First-principles data

At the transition-state theory on r²SCAN+rVV10 level, the reaction [C6H6N]* + Ru(acac)2(CO)2 → acac* + [C6H6N]Ru(acac)(CO)2 (Ru(acac)2(CO)2 = bis(acetylacetonato)dicarbonylruthenium) at a full inhibitor layer of aniline (bound by aniline → C6H6N* + ½ H2; 5.4 per nm²) on pristine Cu(111) (A = 1.48 nm², P = 10 Pa) (remark: not checked against measurements; a surface atom is drawn up, over an unknown barrier; from a constrained structure, not a true saddle; the final products' energy is unknown; with estimated vibrations) shows a log10 of the net rate per site in s⁻¹, ignoring competing reactions (150 °C) of -35.2, a log10 of the net rate per site in s⁻¹, ignoring competing reactions (250 °C) of -28.9 and a log10 of the net rate per site in s⁻¹, ignoring competing reactions (350 °C) of -24.6.
At the transition-state theory on HSE06-D3(BJ)//r²SCAN+rVV10 level, (tert-butylimido)tris(dimethylamido)tantalum adsorbed on a full inhibitor layer of (dimethylamino)trimethylsilane (bound by SiMe3(NMe2) + H* → SiC3H9* + C2H7N; 2.8 per nm²) on OH-terminated amorphous SiO2 (4.1 OH nm⁻²) (A = 1.45 nm², P = 10 Pa) (remark: not checked against measurements; one patch of a glass that a learned potential made; the slab has a lower form; with estimated vibrations) shows a log10 of the equilibrium fractional coverage by the intact molecule, ignoring reactions (250 °C) of -9.4.
According to rev-vdW-DF2//r²SCAN+rVV10, the reaction Ru(PhEt)(Et-chd) → Ru(PhEt)* + Et-chd (Ru(PhEt)(Et-chd) = (1-ethyl-1,4-cyclohexadiene)(ethylbenzene)ruthenium) on amorphous MoO3 with 4.1 OH per nm² (a model of molybdenum's native oxide) (1.46 nm² cell) (remark: not checked against measurements; one patch of a glass that a learned potential made) has a reaction energy (from the separated reactants to the separated products) of -0.71 eV.
At the transition-state theory on ωB97M-V//r²SCAN+rVV10 level, the reaction OH* + toluidine → C7H8N* + H2O (toluidine = p-toluidine) on OH-terminated amorphous HfO2 (6.7 OH nm⁻²) (A = 1.19 nm², P = 10 Pa) (remark: r2SCAN+rVV10 missed its lab check on sticking probabilities; one patch of a glass that a learned potential made) shows a log10 of the net rate per site in s⁻¹, ignoring competing reactions (150 °C) of -6.3, a log10 of the net rate per site in s⁻¹, ignoring competing reactions (250 °C) of -2.0, a log10 of the net rate per site in s⁻¹, ignoring competing reactions (350 °C) of -0.8 and a log10 of the net rate per site in s⁻¹, ignoring competing reactions (450 °C) of -0.4.
According to transition-state theory on r²SCAN+rVV10, the reaction Ru(tmm)(CO)3 → Ru(tmm)(CO)2* + CO* (Ru(tmm)(CO)3 = tricarbonyl(trimethylenemethane)ruthenium) at a full inhibitor layer of CF3C2H4SH (bound by CF3C2H4SH → C3H4SF3* + ½ H2; 5.6 per nm²), less one molecule per cell, on bare TiN(100) (1.78 nm² cell, gas at 10 Pa) (remark: not checked against measurements; a structure isn't fully relaxed; from a constrained structure, not a true saddle; with estimated vibrations) has a log10 of the reaction probability per collision (250 °C) of -29.3.
According to transition-state theory on rev-vdW-DF2//r²SCAN+rVV10, the reaction Ru(tmm)(CO)3 → C7H5O3Ru* + H* (by C-H scission; Ru(tmm)(CO)3 = tricarbonyl(trimethylenemethane)ruthenium) at a full inhibitor layer of pyridine (bound by pyridine → C5H4N* + ½ H2; 4.7 per nm²), less one molecule per cell, on pristine W(110) (A = 1.48 nm², P = 10 Pa) (remark: not checked against measurements; assumes that the H is carried off; the inhibitors move aside, over an unknown barrier; the top may be a constrained point on the way into the layer; with estimated vibrations) has a log10 of the net rate per site in s⁻¹, ignoring competing reactions (150 °C) of -2.1, a log10 of the net rate per site in s⁻¹, ignoring competing reactions (250 °C) of -2.3 and a log10 of the net rate per site in s⁻¹, ignoring competing reactions (350 °C) of -2.5.
According to rev-vdW-DF2//r²SCAN+rVV10, the reaction Ru(C6H6)(chd·H)* + H2 → Ru(chd·H)(H2)* + C6H6 (with the co-reactant's H-H bond parted) on amorphous Al2O3 with 7.2 OH per nm² after the reaction O-H* + Ru(C6H6)(chd) → O-Ru(C6H6)(chd·H)* (cell footprint 1.11 nm²) (remark: not checked against measurements; one patch of a glass that a learned potential made; the slab has a lower form) has a reaction energy (from the separated reactants to the separated products) of 0.68 eV.
According to transition-state theory on rev-vdW-DF2//r²SCAN+rVV10, bis(ethylcyclopentadienyl)ruthenium adsorbed on a full inhibitor layer of (dimethylamino)trimethylsilane (bound by SiMe3(NMe2) → SiC5H14N* + ½ H2; 2.2 per nm²) on pristine Ru(10-10) (cell footprint 0.92 nm²) (remark: not checked against measurements; its electronic state is in doubt; r2SCAN+rVV10's magnetism here may be an artefact; with estimated vibrations) has a Arrhenius activation energy of molecular desorption (250 °C) of 0.85 eV, a log10 of the rate constant of molecular desorption in s⁻¹ (150 °C) of 8.1, a log10 of the rate constant of molecular desorption in s⁻¹ (250 °C) of 10.0 and a log10 of the rate constant of molecular desorption in s⁻¹ (350 °C) of 11.3.
At the transition-state theory on r²SCAN+rVV10 level, the reaction EtOH → OEt* + H* (by O-H scission, with the H going to the surface's N; EtOH = ethanol) on distorted bare cubic TaN(100) surface (A = 1.54 nm², P = 10 Pa) (remark: this method missed its lab check on sticking probabilities; a structure isn't fully relaxed; the ideal slab's distortion is peculiar to this cell; the product can fall back, so it assumes a further step that takes 1 s) shows a log10 of the net rate per site in s⁻¹, ignoring competing reactions (150 °C) of 4.6, a log10 of the net rate per site in s⁻¹, ignoring competing reactions (250 °C) of 4.5, a log10 of the net rate per site in s⁻¹, ignoring competing reactions (350 °C) of 2.3 and a log10 of the net rate per site in s⁻¹, ignoring competing reactions (450 °C) of 0.2.
At the transition-state theory on optB88-vdW//r²SCAN+rVV10 level, tetrakis(dimethylamido)hafnium adsorbed on a full inhibitor layer of butanethiol (bound by BuSH → C4H9S* + H*; 4.4 per nm²), less one molecule per cell, on NiSi(010) without adsorbates, in the Pnma convention that takes b as the shortest axis (cell footprint 1.13 nm²) (remark: not checked against measurements; crowded by its periodic images; the reference layer relaxed to a lower form; the slab has a lower form; with estimated vibrations) shows a log10 of the rate constant of molecular desorption in s⁻¹ (150 °C) of 10.1, a log10 of the rate constant of molecular desorption in s⁻¹ (250 °C) of 11.8 and a log10 of the rate constant of molecular desorption in s⁻¹ (350 °C) of 13.0.
At the transition-state theory on r²SCAN+rVV10 level, the reaction [O]* + Ru(tmm)(CO)3 → [O]Ru(tmm)(CO)2* + CO (Ru(tmm)(CO)3 = tricarbonyl(trimethylenemethane)ruthenium) at a full inhibitor layer of acetic acid (bound by AcOH → C2H3O* + O* + ½ H2; 3.9 per nm²), less one molecule per cell, on pristine Mo(110) (A = 1.54 nm², P = 10 Pa) (remark: not checked against measurements; from a constrained structure, not a true saddle; the product can fall back, so it assumes a further step that takes 1 s; the top may be a constrained point on the way into the layer; with estimated vibrations) shows a log10 of the net rate per site in s⁻¹, ignoring competing reactions (150 °C) of 0.6, a log10 of the net rate per site in s⁻¹, ignoring competing reactions (250 °C) of -2.6 and a log10 of the net rate per site in s⁻¹, ignoring competing reactions (350 °C) of -3.9.
According to transition-state theory on optB88-vdW//r²SCAN+rVV10, the reaction MoO2(acac)2 → C10H13MoO6* + H* (by C-H scission; MoO2(acac)2 = bis(acetylacetonato)dioxomolybdenum) on bare Pt(111) (1.67 nm² cell, gas at 10 Pa) (remark: r2SCAN+rVV10 missed its lab check on sticking probabilities; assumes that the H is carried off; its electronic state is in doubt) has a log10 of the net rate per site in s⁻¹, ignoring competing reactions (150 °C) of 4.2, a log10 of the net rate per site in s⁻¹, ignoring competing reactions (250 °C) of 4.1, a log10 of the net rate per site in s⁻¹, ignoring competing reactions (350 °C) of 4.0 and a log10 of the net rate per site in s⁻¹, ignoring competing reactions (450 °C) of 3.4.